DFT results

P42/mnm MoO2(100) on R-3 MgPdF6(01-12) was studied in r²SCAN+rVV10 (remark: this method failed a lab check: work of separation), where its work of separation equals 1.28 J/m².

Ag(001) bonded to Li3PO4(010) was studied in r²SCAN+rVV10 (remark: this method failed a lab check: a work of adhesion's change between two substrates), where its work of separation equals 0.530 J/m², its work of adhesion (at most twice the metal's surface energy) equals 0.529 J/m² and its contact angle equals 126 degrees.

PdSe2 monolayer in contact with TaN(100) was studied in r²SCAN+rVV10 with HSE06 band edges (remark: the sheet didn't stay whole; this method failed a lab check: a barrier's change between two contacts, against spectra), where its electron barrier equals 0.866 eV and its hole barrier equals 1.38 eV.

Within r²SCAN+rVV10, Fm-3m MgO(100)/I4/mmm XeF2(101) is found to have a work of separation of 0.388 J/m², a shortest distance across of 2.20 Å and an interface dipole of -0.00817 eV.

Within r2SCAN, a Ba3Sr/HfO2 gate stack (remark: a learned potential made the glass) is found to have a work function of the parted electrode of 2.40 eV.

P4/mmm FePt(100)/F-43m GaP(110) was studied in r²SCAN+rVV10, where its shortest distance across equals 2.26 Å and its interface dipole equals -0.150 eV.

Within HSE06 + SOC, the GaN–In0.1875Al0.1875Ga0.625N heterointerface on GaN(10−10) (remark: this method failed a lab check: barrier for holes) is found to have a hole barrier from the first layer into the second of 0.00593 eV.

P42/mnm GeO2(100) covered by P-4m2 Si3Ge(210) [diamond structure (310)] was studied in r²SCAN+rVV10 with HSE06 band edges, where its valence offset (film less substrate) equals 3.64 eV and its conduction offset (film less substrate) equals 0.719 eV.

Fddd Sc2Se3(111) with a Fm-3m Ag(100) overlayer was studied in r²SCAN+rVV10 with HSE06 band edges (remark: this method failed a lab check: a barrier's change between two metals on one substrate), where its electron barrier equals 0.166 eV and its hole barrier equals 1.08 eV.

Within r²SCAN+rVV10, Pnma HfSi(001)/I41/amd BaCu2O2(112) is found to have a shortest distance across of 1.90 Å and an interface dipole of 0.0635 eV.

P63/mmc MoTe2(0001) covered by P63mc CuI(10-10) was studied in r²SCAN+rVV10 with HSE06 band edges, where its valence offset (film less substrate) equals -0.139 eV and its conduction offset (film less substrate) equals 1.25 eV.

I-42m Cu2ZnGeS4(110)/F-43m TiNiSn(110) was studied in r²SCAN+rVV10, where its work of separation equals 2.07 J/m², its shortest distance across equals 2.16 Å and its interface dipole equals 0.785 eV.

Within r²SCAN+rVV10 with HSE06 band edges, a WS2/Mo0.25W0.75Te2 van der Waals heterostructure is found to have an electron barrier from the lower sheet into the upper of -0.174 eV.

P63/mmc Pr(0001)/P63/mmc Nd(0001) was studied in r²SCAN+rVV10, where its work of separation equals 1.74 J/m², its shortest distance across equals 3.60 Å and its contact potential equals 0.0189 eV.

Within r²SCAN+rVV10, Im-3m Na(110)/Fd-3m MgAl2O4(110) is found to have a shortest distance across of 2.25 Å and an interface dipole of -0.0910 eV.

4H-SiC covered by TbO0.91N0.39 was studied in r²SCAN with hybrid band edges (remark: a learned potential made the glass; 4f levels left out), where its hole barrier equals 0.225 eV.

Fd-3m Si(111) covered by C2/c BiVO4(11-1), fit 2 was studied in r²SCAN+rVV10 with HSE06 band edges, where its valence offset (film less substrate) equals -2.27 eV and its conduction offset (film less substrate) equals -0.244 eV.

P-4m2 InGaP2(100) [zincblende (110)] covered by F-43m ZnSe(110) was studied in r²SCAN+rVV10 with HSE06 band edges, where its valence offset (film less substrate) equals -0.564 eV and its conduction offset (film less substrate) equals -0.00331 eV.

Within r²SCAN+rVV10, Fm-3m PrH2(111) on P4/nmm PrSF(001) is found to have a shortest distance across of 2.27 Å and an interface dipole of -1.56 eV.

Within r²SCAN+rVV10, I4/mmm Dy2O2Te(101)/Pmn21 Cu2MgSiSe4(010) is found to have a work of separation of 0.631 J/m², a shortest distance across of 2.00 Å and an interface dipole of -1.17 eV.

P63/mmc InSe(0001) covered by Fm-3m NaH(100) was studied in r²SCAN+rVV10 with HSE06 band edges, where its valence offset (film less substrate) equals 0.494 eV and its conduction offset (film less substrate) equals 4.27 eV.

I4/mmm Ba2ZnN2(001) with a Fm-3m HoAs(100) overlayer, fit 2 was studied in r²SCAN+rVV10 with HSE06 band edges (remark: this method failed a lab check: a barrier's change between two metals on one substrate; 4f levels left out), where its electron barrier equals 0.926 eV and its hole barrier equals 0.258 eV.

Within r²SCAN+rVV10, Fm-3m Rb2Te(111)/P-3m1 SrZn2P2(0001) is found to have a work of separation of 0.365 J/m², a shortest distance across of 2.90 Å and an interface dipole of -2.20 eV.

Within HSE06 with spin-orbit coupling where it matters, at 300 K, MgB2O4 (space group Pbcn) is found to have a density-of-states mass of the electrons in HSE06 of 0.50 mₑ.

Pnma K2SO4(100)/F-43m GaAs(110) was studied in r²SCAN+rVV10, where its work of separation equals 0.333 J/m², its shortest distance across equals 2.01 Å and its interface dipole equals -1.99 eV.

Ba3Sn2O7 (space group I4/mmm) was studied in HSE06 with spin-orbit coupling where it matters, at 300 K, where its density-of-states mass of the electrons in HSE06 equals 0.38 mₑ.

Within r²SCAN+rVV10 with HSE06 band edges, WSi2N4 monolayer in contact with Au(111) (remark: this method failed a lab check: a barrier's change between two contacts, against spectra) is found to have an electron barrier of 1.45 eV and a hole barrier of 1.25 eV.

Within r²SCAN+rVV10, I4/mmm In(101)/P-6m2 NbN(10-10), fit 2 is found to have a work of separation of 1.28 J/m², a shortest distance across of 2.32 Å and a contact potential of -1.59 eV.

SnS on WSTe was studied in r²SCAN+rVV10, where its binding energy equals 19.1 meV/Å², its spacing equals 3.62 Å and its interface dipole equals 0.111 eV.

HfSi on InAlAs2(001) was studied in r2SCAN, where its interface energy equals 0.682 J/m².

Within r²SCAN+rVV10, BiOI monolayer in contact with Pt3Sn(111) is found to have a unrelaxed work of separation of 0.369 J/m², a spacing of 3.46 Å, a work function of the contact of 5.19 eV and a change of vacuum level on adding the sheet of -0.382 eV.

Pa-3 ZnSe2(100) with a Fm-3m Au(100) overlayer was studied in r²SCAN+rVV10 with HSE06 band edges (remark: this method failed a lab check: a barrier's change between two metals on one substrate), where its electron barrier equals 1.09 eV and its hole barrier equals 0.560 eV.